Q: What does HISS give for Ni on Hf's site in monoclinic HfO2 (P21/c) (net spin 2 μB at charge -2 and 1 μB at charge -3) (remark: a lower electronic state was found; the carrier changes its orbital on the way; one vibration describes it poorly; such barriers missed their lab check, and real ones can be far lower)?
A: The classical electron capture barrier at charge -2 from the configuration coordinate diagram is 0.29 eV and the Marcus barrier for conduction-band electron capture by the -2 charge state is 0.18 eV.

Q: What does HISS give for phosphorus substituting for nitrogen in beta-silicon nitride (3-coordinate N site, mean N–Si bond length 1.74 Å, spin-only moments 0 μB (charge 0) and 1 μB (charge -1)) (remark: one charge is never the lowest (negative U); the carrier changes its orbital on the way; such barriers missed their lab check, and real ones can be far lower)?
A: The classical electron capture barrier at charge 0 from the configuration coordinate diagram is 0.14 eV.

Task: estimate the DD-r2SCAN result for the complex formed by a gallium substitutional and a carbon interstitial in c-silicon (net magnetization 1 μB (q = 0), 0 μB (q = -1), metastable geometry for q = -1) (remark: such barriers missed their lab check, and real ones can be far lower).
Answer: classical electron capture barrier at charge 0 from the configuration coordinate diagram 0.01 eV and Marcus barrier for conduction-band electron capture by the 0 charge state 0.01 eV

Task: estimate the DD-r2SCAN result for the complex formed by carbon substituting for silicon and a vacant silicon site in zinc-blende SiGe (F-43m) (ordered alloy, total magnetic moment 0 μB for q = 0 and 1 μB for q = -1) (remark: the same atoms are lower as another defect; the spin is unsure; a lower electronic state was found; from an extrapolated curve; such barriers missed their lab check, and real ones can be far lower).
Answer: classical hole capture barrier at charge -1 from the configuration coordinate diagram 0.05 eV

Task: estimate the HSE06 result for a ruthenium substitutional in germanium-I (spin-polarized, total moment 0 μB at charge state 0 and 1 μB at charge state -1) (remark: the carrier changes its orbital on the way; such barriers missed their lab check, and real ones can be far lower).
Answer: classical electron capture barrier at charge 0 from the configuration coordinate diagram 0.01 eV, Marcus barrier for conduction-band electron capture by the 0 charge state 0.01 eV and E_b (Marcus), hole capture, q = -1 1.24 eV

Task: estimate the DD-r2SCAN result for Li on Zn's site in InGaZnO4 (P2/m) (with its cations ordered, net spin 2 μB at charge +1 and 1 μB at charge 0) (remark: from an extrapolated curve; such barriers missed their lab check, and real ones can be far lower).
Answer: classical electron capture barrier at charge +1 from the configuration coordinate diagram 0.65 eV, Marcus barrier for conduction-band electron capture by the +1 charge state 0.89 eV, classical hole capture barrier at charge 0 from the configuration coordinate diagram 0.01 eV and E_b (Marcus), hole capture, q = 0 0.02 eV

Q: What does HISS give for arsenic substituting for oxygen in alpha-quartz silica (P3221) (spin-polarized, total moment 0 μB at charge state +1 and 1 μB at charge state 0) (remark: the spin is unsure; a lower state was found; such barriers missed their lab check, and real ones can be far lower)?
A: The classical hole capture barrier at charge 0 from the configuration coordinate diagram is 1.50 eV and the E_b (Marcus), hole capture, q = 0 is 0.99 eV.

Q: What does HSE06 give for tungsten substituting for gallium in wurtzite gallium nitride (P63mc) (spin-polarized, total moment 1 μB at charge state +2 and 2 μB at charge state +1) (remark: from an extrapolated curve; such barriers missed their lab check, and real ones can be far lower)?
A: The classical hole capture barrier at charge +1 from the configuration coordinate diagram is 0.63 eV.

Task: estimate the HISS result for palladium substituting for silicon in 4H-silicon carbide (P63mc) (Si_h site, net magnetic moment 0 μB when the charge is +2 and 1 μB when it is +1) (remark: such barriers missed their lab check, and real ones can be far lower).
Answer: classical hole capture barrier at charge +1 from the configuration coordinate diagram 0.02 eV and E_b (Marcus), hole capture, q = +1 0.02 eV

Q: What does HSE06 give for tungsten substituting for zirconium in monoclinic zirconia (P21/c) (spin-polarized, total moment 1 μB at charge state +1 and 2 μB at charge state 0) (remark: the host also self-traps holes; from an extrapolated curve; such barriers missed their lab check, and real ones can be far lower)?
A: The classical hole capture barrier at charge 0 from the configuration coordinate diagram is 2.17 eV.

Q: What does HSE06 give for nitrogen substituting for oxygen in β-gallium oxide (at the O site with 3 Ga neighbors (average distance 1.91 Å), spin moment 1 μB in the +2 charge state and 0 μB in the +1 charge state, with the +1 charge state in a metastable structure) (remark: such barriers missed their lab check, and real ones can be far lower)?
A: The classical electron capture barrier at charge +2 from the configuration coordinate diagram is 0.05 eV and the Marcus barrier for conduction-band electron capture by the +2 charge state is 0.02 eV.

Q: What does r2SCAN give for Ru on Al's site in wurtzite AlN (P63mc) (net spin 1 μB at charge +2 and 0 μB at charge +1) (remark: such barriers missed their lab check, and real ones can be far lower)?
A: The classical hole capture barrier at charge +1 from the configuration coordinate diagram is 0.00 eV and the E_b (Marcus), hole capture, q = +1 is 0.00 eV.